Relaxed structures from a DFT study of Cu substituting for Ni at the (111) twin boundary in MnP-type NiSi

They can include metastable forms and reference structures, such as a clean host or a free molecule. Learned potentials proposed many of the starting structures, and made any amorphous part.

A periodic cell (CuNi119Si120), relaxed in r2SCAN with the first 42 atoms held:
240
Lattice="10.3848 6.2326 0 -7.9396 6.2326 0 0 0 25.4229" pbc="T T T"
Ni 0.103 1.314 0
Ni -0.793 5.013 0
Ni 5.316 5.013 0
Ni -1.729 7.547 0
Ni 4.38 7.547 0
Ni 3.484 11.246 0
Si -4.029 7.242 1.133
Si 2.079 7.241 1.133
Si 8.188 7.241 1.133
Ni 2.18 2.553 1.3
Si -0.035 3.245 1.3
Si -2.482 4.264 1.333
Si 3.626 4.264 1.333
Ni 0.349 8.785 1.3
Ni 6.457 8.785 1.3
Si -1.867 9.478 1.3
Si 4.241 9.478 1.3
Si 1.794 10.497 1.333
Ni -4.705 5.041 1.553
Ni 1.403 5.041 1.553
Ni 7.512 5.041 1.553
Si -6.441 6.582 1.653
Si -0.333 6.581 1.653
Si 5.776 6.581 1.653
Si -6.441 6.582 23.769
Si -0.333 6.581 23.769
Si 5.776 6.581 23.769
Ni -4.705 5.041 23.87
Ni 1.403 5.041 23.87
Ni 7.512 5.041 23.87
Ni 2.18 2.553 24.123
Si -0.035 3.245 24.123
Si -2.482 4.264 24.09
Si 3.626 4.264 24.09
Ni 0.349 8.785 24.123
Ni 6.457 8.785 24.123
Si -1.867 9.478 24.123
Si 4.241 9.478 24.123
Si 1.794 10.497 24.09
Si -4.029 7.242 24.29
Si 2.079 7.241 24.29
Si 8.188 7.241 24.29
Ni -2.554 6.248 2.484
Ni 3.555 6.248 2.486
Ni 9.664 6.248 2.484
Ni -1.694 2.525 2.755
Ni -3.527 8.759 2.757
Ni 2.582 8.759 2.756
Si 2.14 2.175 3.503
Si 0.309 8.407 3.502
Si 6.416 8.408 3.501
Ni 0.428 3.695 3.671
Ni -1.403 9.928 3.669
Ni 4.704 9.928 3.671
Si -4.287 5.48 3.809
Si 1.822 5.478 3.809
Si 7.93 5.479 3.807
Si -1.825 4.496 3.881
Si 4.286 4.499 3.887
Si 2.455 10.732 3.885
Ni -6.517 6.242 4.002
Ni -0.41 6.24 3.997
Ni 5.697 6.242 4.002
Si -0.3 1.535 4.246
Si -2.132 7.768 4.243
Si 3.976 7.769 4.248
Ni -4.385 7.479 4.991
Ni 1.723 7.478 4.986
Ni 7.829 7.477 4.986
Ni -3.54 3.738 5.239
Ni 2.573 3.738 5.24
Ni 0.739 9.972 5.237
Si 0.316 3.433 5.957
Si -1.523 9.669 5.952
Si 4.59 9.665 5.958
Ni -1.394 4.961 6.158
Ni 4.71 4.963 6.176
Ni 2.884 11.198 6.17
Si -6.106 6.729 6.317
Si -0.005 6.733 6.306
Si 6.107 6.731 6.316
Si -3.65 5.728 6.396
Si 2.452 5.729 6.394
Si 8.566 5.729 6.391
Ni -0.422 1.261 6.535
Ni -2.259 7.494 6.528
Ni 3.851 7.495 6.537
Si -2.135 2.782 6.741
Si 2.148 9.03 6.746
Si 3.974 2.793 6.756
Ni 1.718 2.488 7.467
Ni -0.11 8.732 7.454
Ni 5.994 8.722 7.47
Ni -5.371 4.981 7.722
Ni 0.722 4.99 7.725
Ni 6.842 4.98 7.718
Si -1.534 4.653 8.423
Si 4.588 4.69 8.463
Si 2.759 10.933 8.457
Ni -3.231 6.213 8.724
Ni 2.87 6.218 8.708
Ni 8.972 6.222 8.704
Si 0.002 1.733 8.823
Si -1.849 7.999 8.787
Si 4.282 7.962 8.822
Si -5.474 6.976 8.906
Si 0.657 7.01 8.865
Si 6.739 6.976 8.901
Ni -2.252 2.525 9.037
Ni 3.846 2.534 9.048
Ni 2.038 8.776 9.037
Si -3.96 4.053 9.218
Si 2.135 4.055 9.202
Si 0.318 10.291 9.204
Ni -0.141 3.705 9.959
Ni 5.978 3.704 9.962
Ni 4.148 9.933 9.952
Ni -7.218 6.217 10.221
Cu -1.123 6.191 10.236
Ni 5.003 6.212 10.226
Si -3.383 5.871 11.087
Si 2.782 5.877 11.056
Si 8.888 5.892 11.053
Ni 1.031 7.408 11.14
Ni -5.08 7.421 11.172
Ni 7.146 7.421 11.161
Si 0.642 1.964 11.381
Si -1.804 2.985 11.414
Si 4.317 2.98 11.417
Ni -4.022 3.673 11.425
Ni 2.108 3.662 11.401
Si -1.167 8.247 11.424
Si 4.923 8.193 11.382
Si 2.486 9.211 11.41
Ni 0.286 9.925 11.411
Si -5.773 5.211 11.59
Si 0.402 5.188 11.608
Si 6.477 5.222 11.585
Ni -1.046 1.218 12.716
Ni -1.954 4.907 12.73
Ni 4.168 4.913 12.718
Ni -2.864 7.444 12.713
Ni 3.234 7.446 12.715
Ni 2.336 11.147 12.713
Si 6.464 5.223 13.849
Si -5.749 5.219 13.852
Si 0.35 5.228 13.861
Si -1.806 2.981 14.021
Si 4.302 2.983 14.016
Ni -4.022 3.675 14.021
Ni 2.084 3.678 14.004
Si 4.92 8.196 14.05
Si 2.471 9.215 14.015
Ni 0.254 9.908 14.008
Si 0.642 1.963 14.051
Si -1.19 8.194 14.067
Ni -5.074 7.421 14.262
Ni 1.036 7.422 14.278
Ni 7.142 7.42 14.269
Si -3.339 5.881 14.373
Si 2.77 5.88 14.368
Si 8.877 5.879 14.367
Ni -7.225 6.213 15.203
Ni -1.119 6.214 15.214
Ni 4.991 6.214 15.204
Ni -0.141 3.701 15.475
Ni 5.965 3.702 15.472
Ni 4.135 9.933 15.473
Si -3.975 4.05 16.221
Si 2.134 4.051 16.211
Si 0.302 10.283 16.214
Ni -2.263 2.531 16.388
Ni 3.846 2.532 16.386
Ni 2.016 8.765 16.389
Si -5.487 6.981 16.521
Si 0.621 6.983 16.531
Si 6.728 6.98 16.525
Si -0.013 1.728 16.603
Si -1.846 7.966 16.611
Si 4.265 7.962 16.604
Ni -3.257 6.218 16.72
Ni 2.851 6.218 16.715
Ni 8.959 6.217 16.715
Si -1.534 4.69 16.968
Si 4.573 4.692 16.964
Si 2.743 10.925 16.964
Ni -5.385 4.983 17.706
Ni 0.725 4.981 17.704
Ni 6.832 4.981 17.703
Ni 1.706 2.488 17.954
Ni -0.125 8.723 17.96
Ni 5.983 8.721 17.96
Si -2.142 2.794 18.674
Si 3.966 2.794 18.672
Si 2.136 9.028 18.674
Ni -0.435 1.263 18.887
Ni -2.267 7.496 18.891
Ni 3.842 7.496 18.888
Si -3.661 5.73 19.032
Si 2.448 5.73 19.029
Si 8.555 5.729 19.029
Si -6.119 6.732 19.109
Si -0.011 6.73 19.11
Si 6.097 6.729 19.109
Ni -1.404 4.964 19.253
Ni 4.703 4.964 19.251
Ni 2.872 11.198 19.251
Si 0.303 3.434 19.466
Si -1.529 9.668 19.469
Si 4.579 9.668 19.468
Ni -3.546 3.739 20.184
Ni 2.562 3.74 20.181
Ni 0.731 9.973 20.183
Ni -4.395 7.479 20.434
Ni 1.714 7.479 20.434
Ni 7.821 7.478 20.433
Si -0.307 1.536 21.175
Si -2.138 7.769 21.177
Si 3.97 7.768 21.176
Ni -6.523 6.242 21.422
Ni -0.415 6.242 21.422
Ni 5.693 6.242 21.422
Si -1.828 4.498 21.536
Si 4.28 4.498 21.535
Si 2.449 10.731 21.535
Si -4.292 5.48 21.615
Si 1.816 5.48 21.615
Si 7.925 5.48 21.615
Ni 0.423 3.695 21.753
Ni -1.409 9.928 21.755
Ni 4.7 9.928 21.754
Si 2.134 2.176 21.921
Si 0.303 8.409 21.921
Si 6.411 8.408 21.922
Ni -1.699 2.527 22.667
Ni -3.53 8.76 22.667
Ni 2.578 8.759 22.667
Ni -2.555 6.247 22.937
Ni 3.553 6.247 22.937
Ni 9.661 6.247 22.937

A periodic cell (CuNi119Si120), relaxed in r2SCAN with the first 42 atoms held:
240
Lattice="10.3848 6.2326 0 -7.9396 6.2326 0 0 0 25.4229" pbc="T T T"
Ni 0.103 1.314 0
Ni -0.793 5.013 0
Ni 5.316 5.013 0
Ni -1.729 7.547 0
Ni 4.38 7.547 0
Ni 3.484 11.246 0
Si -4.029 7.242 1.133
Si 2.079 7.241 1.133
Si 8.188 7.241 1.133
Ni 2.18 2.553 1.3
Si -0.035 3.245 1.3
Si -2.482 4.264 1.333
Si 3.626 4.264 1.333
Ni 0.349 8.785 1.3
Ni 6.457 8.785 1.3
Si -1.867 9.478 1.3
Si 4.241 9.478 1.3
Si 1.794 10.497 1.333
Ni -4.705 5.041 1.553
Ni 1.403 5.041 1.553
Ni 7.512 5.041 1.553
Si -6.441 6.582 1.653
Si -0.333 6.581 1.653
Si 5.776 6.581 1.653
Si -6.441 6.582 23.769
Si -0.333 6.581 23.769
Si 5.776 6.581 23.769
Ni -4.705 5.041 23.87
Ni 1.403 5.041 23.87
Ni 7.512 5.041 23.87
Ni 2.18 2.553 24.123
Si -0.035 3.245 24.123
Si -2.482 4.264 24.09
Si 3.626 4.264 24.09
Ni 0.349 8.785 24.123
Ni 6.457 8.785 24.123
Si -1.867 9.478 24.123
Si 4.241 9.478 24.123
Si 1.794 10.497 24.09
Si -4.029 7.242 24.29
Si 2.079 7.241 24.29
Si 8.188 7.241 24.29
Ni -2.555 6.247 2.485
Ni 3.554 6.247 2.484
Ni 9.662 6.247 2.486
Ni -1.697 2.527 2.756
Ni -3.528 8.759 2.756
Ni 2.58 8.759 2.756
Si 2.136 2.176 3.501
Si 0.307 8.408 3.502
Si 6.414 8.407 3.502
Ni 0.426 3.696 3.67
Ni -1.405 9.928 3.67
Ni 4.702 9.927 3.67
Si -4.29 5.479 3.807
Si 1.818 5.481 3.808
Si 7.927 5.48 3.809
Si -1.824 4.498 3.886
Si 4.283 4.498 3.885
Si 2.452 10.73 3.886
Ni -6.522 6.242 3.999
Ni -0.413 6.243 4.001
Ni 5.695 6.242 4
Si -0.304 1.536 4.247
Si -2.135 7.768 4.247
Si 3.973 7.767 4.247
Ni -4.39 7.478 4.985
Ni 1.718 7.479 4.99
Ni 7.826 7.478 4.989
Ni -3.541 3.737 5.238
Ni 2.565 3.74 5.237
Ni 0.736 9.972 5.24
Si 0.307 3.435 5.955
Si -1.522 9.667 5.956
Si 4.584 9.665 5.955
Ni -1.4 4.965 6.172
Ni 4.709 4.964 6.17
Ni 2.877 11.195 6.171
Si -6.115 6.73 6.31
Si -0.005 6.73 6.315
Si 6.103 6.728 6.313
Si -3.656 5.729 6.386
Si 2.454 5.73 6.392
Si 8.562 5.73 6.393
Ni -0.429 1.265 6.535
Ni -2.262 7.497 6.535
Ni 3.847 7.496 6.536
Si -2.137 2.795 6.748
Si 3.972 2.796 6.74
Si 2.14 9.026 6.751
Ni 1.713 2.489 7.463
Ni -0.119 8.721 7.467
Ni 5.989 8.718 7.463
Ni -5.379 4.98 7.713
Ni 0.731 4.98 7.716
Ni 6.839 4.981 7.719
Si -1.523 4.693 8.46
Si 4.58 4.693 8.457
Si 2.752 10.923 8.459
Ni -3.247 6.217 8.695
Ni 2.858 6.217 8.709
Ni 8.971 6.219 8.705
Si -0.002 1.733 8.821
Si -1.835 7.964 8.82
Si 4.272 7.96 8.821
Si -5.481 6.98 8.888
Si 0.626 6.979 8.898
Si 6.738 6.979 8.898
Ni -2.253 2.531 9.033
Ni 3.857 2.528 9.018
Ni 2.023 8.764 9.037
Si -3.971 4.041 9.197
Si 2.14 4.048 9.205
Si 0.313 10.286 9.205
Ni -0.137 3.704 9.954
Ni 5.976 3.704 9.955
Ni 4.143 9.932 9.954
Ni -7.211 6.215 10.217
Ni -1.115 6.223 10.228
Ni 5.002 6.209 10.222
Si -3.34 5.84 11.009
Si 2.775 5.877 11.053
Si 8.892 5.889 11.052
Ni -5.052 7.426 11.142
Ni 1.048 7.422 11.155
Ni 7.15 7.422 11.153
Si 0.649 1.96 11.377
Si -1.798 2.984 11.41
Si 4.28 3.031 11.367
Ni -4.018 3.667 11.407
Ni 2.074 3.682 11.412
Si -1.156 8.216 11.367
Si 4.925 8.191 11.376
Si 2.488 9.214 11.411
Ni 0.279 9.922 11.412
Si -5.745 5.223 11.58
Si 0.352 5.226 11.581
Si 6.483 5.229 11.579
Ni -1.04 1.216 12.711
Ni -1.961 4.913 12.71
Ni 4.169 4.913 12.711
Cu -2.916 7.405 12.711
Ni 3.239 7.442 12.711
Ni 2.339 11.146 12.711
Si -5.745 5.223 13.843
Si 0.352 5.226 13.842
Si 6.483 5.229 13.844
Si 0.649 1.958 14.045
Si -1.798 2.984 14.013
Ni -4.018 3.667 14.015
Ni 2.074 3.681 14.011
Si 4.926 8.189 14.046
Si 2.487 9.214 14.011
Ni 0.278 9.921 14.01
Si 4.279 3.031 14.056
Si -1.155 8.215 14.055
Ni -5.051 7.425 14.281
Ni 1.048 7.422 14.269
Ni 7.151 7.422 14.27
Si -3.34 5.839 14.413
Si 2.776 5.876 14.369
Si 8.893 5.888 14.37
Ni -7.211 6.215 15.207
Ni -1.115 6.223 15.196
Ni 5.002 6.208 15.202
Ni -0.137 3.703 15.468
Ni 5.976 3.704 15.467
Ni 4.143 9.932 15.469
Si -3.97 4.04 16.226
Si 2.14 4.048 16.217
Si 0.313 10.286 16.217
Ni -2.252 2.531 16.388
Ni 3.857 2.528 16.403
Ni 2.023 8.764 16.385
Si -5.48 6.98 16.535
Si 0.626 6.979 16.525
Si 6.738 6.979 16.525
Si -0.003 1.732 16.603
Si -1.835 7.963 16.603
Si 4.272 7.96 16.602
Ni -3.248 6.216 16.728
Ni 2.858 6.216 16.714
Ni 8.97 6.219 16.717
Si -1.522 4.692 16.963
Si 4.58 4.692 16.965
Si 2.752 10.922 16.963
Ni -5.378 4.98 17.709
Ni 0.732 4.98 17.707
Ni 6.839 4.981 17.704
Ni 1.713 2.488 17.96
Ni -0.118 8.721 17.956
Ni 5.989 8.717 17.96
Si -2.136 2.794 18.674
Si 3.973 2.796 18.683
Si 2.14 9.025 18.672
Ni -0.429 1.264 18.888
Ni -2.262 7.496 18.888
Ni 3.847 7.495 18.888
Si -3.656 5.729 19.036
Si 2.454 5.73 19.03
Si 8.562 5.73 19.03
Si -6.115 6.73 19.113
Si -0.005 6.73 19.108
Si 6.103 6.728 19.11
Ni -1.4 4.965 19.25
Ni 4.709 4.964 19.253
Ni 2.877 11.195 19.251
Si 0.307 3.434 19.468
Si -1.522 9.667 19.467
Si 4.583 9.665 19.469
Ni -3.541 3.738 20.184
Ni 2.566 3.74 20.185
Ni 0.736 9.972 20.182
Ni -4.391 7.478 20.437
Ni 1.717 7.478 20.433
Ni 7.825 7.478 20.434
Si -0.304 1.536 21.175
Si -2.135 7.769 21.176
Si 3.973 7.767 21.176
Ni -6.521 6.242 21.423
Ni -0.413 6.243 21.422
Ni 5.696 6.241 21.422
Si -1.824 4.499 21.536
Si 4.284 4.499 21.537
Si 2.452 10.73 21.536
Si -4.29 5.478 21.617
Si 1.818 5.481 21.616
Si 7.927 5.479 21.614
Ni 0.425 3.695 21.754
Ni -1.405 9.927 21.754
Ni 4.702 9.927 21.754
Si 2.136 2.176 21.922
Si 0.306 8.408 21.921
Si 6.414 8.407 21.922
Ni -1.697 2.527 22.667
Ni -3.528 8.759 22.667
Ni 2.58 8.759 22.667
Ni -2.554 6.247 22.937
Ni 3.554 6.247 22.938
Ni 9.662 6.247 22.936

A periodic cell (CuNi119Si120), relaxed in r2SCAN with the first 42 atoms held:
240
Lattice="10.3848 6.2326 0 -7.9396 6.2326 0 0 0 25.4229" pbc="T T T"
Ni 0.103 1.314 0
Ni -0.793 5.013 0
Ni 5.316 5.013 0
Ni -1.729 7.547 0
Ni 4.38 7.547 0
Ni 3.484 11.246 0
Si -4.029 7.242 1.133
Si 2.079 7.241 1.133
Si 8.188 7.241 1.133
Ni 2.18 2.553 1.3
Si -0.035 3.245 1.3
Si -2.482 4.264 1.333
Si 3.626 4.264 1.333
Ni 0.349 8.785 1.3
Ni 6.457 8.785 1.3
Si -1.867 9.478 1.3
Si 4.241 9.478 1.3
Si 1.794 10.497 1.333
Ni -4.705 5.041 1.553
Ni 1.403 5.041 1.553
Ni 7.512 5.041 1.553
Si -6.441 6.582 1.653
Si -0.333 6.581 1.653
Si 5.776 6.581 1.653
Si -6.441 6.582 23.769
Si -0.333 6.581 23.769
Si 5.776 6.581 23.769
Ni -4.705 5.041 23.87
Ni 1.403 5.041 23.87
Ni 7.512 5.041 23.87
Ni 2.18 2.553 24.123
Si -0.035 3.245 24.123
Si -2.482 4.264 24.09
Si 3.626 4.264 24.09
Ni 0.349 8.785 24.123
Ni 6.457 8.785 24.123
Si -1.867 9.478 24.123
Si 4.241 9.478 24.123
Si 1.794 10.497 24.09
Si -4.029 7.242 24.29
Si 2.079 7.241 24.29
Si 8.188 7.241 24.29
Ni -2.554 6.248 2.485
Ni 3.554 6.248 2.485
Ni 9.663 6.248 2.485
Ni -1.695 2.526 2.756
Ni -3.527 8.76 2.756
Ni 2.58 8.76 2.756
Si 2.139 2.178 3.502
Si 0.306 8.409 3.501
Si 6.416 8.41 3.503
Ni 0.427 3.697 3.672
Ni -1.405 9.93 3.671
Ni 4.703 9.93 3.671
Si -4.289 5.481 3.808
Si 1.819 5.483 3.807
Si 7.928 5.482 3.808
Si -1.827 4.498 3.881
Si 4.283 4.5 3.886
Si 2.454 10.732 3.886
Ni -6.52 6.244 4.002
Ni -0.413 6.243 3.998
Ni 5.696 6.244 4
Si -0.303 1.536 4.246
Si -2.134 7.77 4.248
Si 3.975 7.77 4.247
Ni -4.388 7.48 4.987
Ni 1.72 7.484 4.987
Ni 7.827 7.481 4.991
Ni -3.541 3.742 5.242
Ni 2.566 3.742 5.242
Ni 0.737 9.973 5.239
Si 0.31 3.436 5.958
Si -1.522 9.67 5.955
Si 4.585 9.672 5.956
Ni -1.394 4.968 6.155
Ni 4.711 4.967 6.169
Ni 2.878 11.201 6.172
Si -6.113 6.738 6.315
Si -0.004 6.736 6.31
Si 6.103 6.734 6.313
Si -3.654 5.734 6.395
Si 2.455 5.736 6.39
Si 8.56 5.73 6.391
Ni -0.432 1.264 6.533
Ni -2.263 7.501 6.536
Ni 3.849 7.502 6.535
Si 3.969 2.796 6.747
Si 2.143 9.033 6.749
Si -2.134 2.798 6.754
Ni 1.704 2.496 7.478
Ni -0.117 8.725 7.462
Ni 5.99 8.725 7.464
Ni -5.379 4.987 7.717
Ni 0.731 4.989 7.722
Ni 6.84 4.985 7.719
Si -1.563 4.73 8.419
Si 4.595 4.7 8.456
Si 2.75 10.931 8.461
Ni -3.26 6.235 8.718
Ni 2.865 6.23 8.704
Ni 8.954 6.213 8.712
Si -0.006 1.694 8.814
Si -1.829 7.969 8.82
Si 4.276 7.974 8.82
Si -5.487 6.985 8.902
Si 0.633 6.991 8.892
Si 6.734 6.99 8.899
Ni -2.245 2.547 9.046
Ni 3.864 2.528 9.03
Ni 2.026 8.772 9.035
Si -3.969 4.058 9.206
Si 2.196 4.069 9.184
Si 0.305 10.28 9.211
Cu -0.133 3.73 9.95
Ni 5.972 3.703 9.956
Ni 4.14 9.942 9.957
Ni -7.222 6.214 10.231
Ni -1.098 6.215 10.213
Ni 4.998 6.22 10.222
Si -3.326 5.879 11.062
Si 2.776 5.886 11.052
Si 8.877 5.875 11.063
Ni 1.043 7.435 11.15
Ni -5.059 7.426 11.154
Ni 7.135 7.41 11.16
Si 0.675 1.937 11.428
Si 4.306 2.991 11.412
Ni -4.027 3.68 11.409
Ni 2.074 3.693 11.395
Si -1.185 8.197 11.379
Si 4.917 8.2 11.378
Si 2.479 9.225 11.413
Ni 0.259 9.91 11.416
Si -1.842 2.953 11.462
Si -5.747 5.228 11.586
Si 6.461 5.214 11.583
Si 0.371 5.273 11.621
Ni -1.04 1.206 12.726
Ni -1.938 4.906 12.713
Ni 4.165 4.915 12.715
Ni -2.873 7.448 12.713
Ni 3.232 7.449 12.713
Ni 2.336 11.149 12.717
Si -5.745 5.217 13.849
Si 6.47 5.217 13.847
Si 0.361 5.215 13.873
Si -1.797 2.981 14.039
Si 4.308 2.983 14.013
Ni -4.013 3.673 14.009
Ni 2.091 3.672 14.009
Si -1.187 8.194 14.049
Si 4.923 8.194 14.047
Si 2.476 9.216 14.015
Ni 0.26 9.905 14.015
Si 0.647 1.957 14.069
Ni -5.069 7.417 14.267
Ni 1.037 7.418 14.268
Ni 7.148 7.416 14.268
Si -3.332 5.877 14.366
Si 2.775 5.879 14.368
Si 8.882 5.872 14.375
Ni -7.217 6.205 15.21
Ni -1.114 6.214 15.212
Ni 4.996 6.211 15.201
Ni -0.134 3.696 15.484
Ni 5.97 3.699 15.471
Ni 4.14 9.931 15.472
Si -3.97 4.048 16.214
Si 2.14 4.05 16.217
Si 0.305 10.279 16.219
Ni -2.258 2.528 16.393
Ni 3.85 2.531 16.387
Ni 2.019 8.762 16.387
Si -5.481 6.979 16.525
Si 0.625 6.979 16.527
Si 6.732 6.976 16.523
Si -0.008 1.721 16.611
Si -1.841 7.963 16.606
Si 4.269 7.959 16.602
Ni -3.252 6.215 16.716
Ni 2.856 6.215 16.717
Ni 8.963 6.212 16.721
Si -1.532 4.689 16.97
Si 4.58 4.691 16.964
Si 2.747 10.918 16.966
Ni -5.38 4.98 17.704
Ni 0.728 4.979 17.706
Ni 6.836 4.98 17.706
Ni 1.71 2.486 17.958
Ni -0.122 8.719 17.959
Ni 5.986 8.718 17.956
Si -2.14 2.792 18.677
Si 3.97 2.793 18.673
Si 2.138 9.024 18.674
Ni -0.433 1.261 18.891
Ni -2.264 7.495 18.889
Ni 3.845 7.495 18.888
Si -3.657 5.728 19.03
Si 2.451 5.729 19.03
Si 8.558 5.727 19.033
Si -6.116 6.727 19.109
Si -0.008 6.728 19.11
Si 6.1 6.728 19.11
Ni -1.401 4.962 19.254
Ni 4.707 4.962 19.251
Ni 2.875 11.194 19.252
Si 0.306 3.432 19.468
Si -1.526 9.665 19.468
Si 4.583 9.665 19.466
Ni -3.544 3.738 20.184
Ni 2.565 3.739 20.182
Ni 0.734 9.97 20.184
Ni -4.393 7.477 20.433
Ni 1.715 7.476 20.434
Ni 7.823 7.476 20.435
Si -0.305 1.535 21.177
Si -2.137 7.767 21.176
Si 3.971 7.767 21.175
Ni -6.522 6.242 21.422
Ni -0.414 6.241 21.423
Ni 5.694 6.241 21.423
Si -1.826 4.497 21.537
Si 4.282 4.498 21.536
Si 2.451 10.73 21.536
Si -4.291 5.479 21.615
Si 1.818 5.479 21.615
Si 7.926 5.478 21.616
Ni 0.425 3.694 21.754
Ni -1.407 9.926 21.754
Ni 4.701 9.927 21.753
Si 2.136 2.175 21.921
Si 0.305 8.407 21.922
Si 6.412 8.407 21.922
Ni -1.698 2.526 22.667
Ni -3.529 8.759 22.667
Ni 2.579 8.759 22.667
Ni -2.555 6.246 22.937
Ni 3.553 6.246 22.937
Ni 9.662 6.246 22.937
